Computed values

(101) face of α-cristobalite (SiO2) bearing 4.9 single silanol groups per square nanometre, ordered monolayer of the aminosilane C12H29NSi (O-H* + R-SiMe2(NMe2) → O-SiMe2R* + HNMe2, R = octyl), packing density 2.45 molecules/nm², 2 per supercell; optB88-vdW on rev-vdW-DF2 geometries (remark: not checked against measurements); reaction energy per molecule (from the uncoated surface and the gas, negative if favourable): -1.70 eV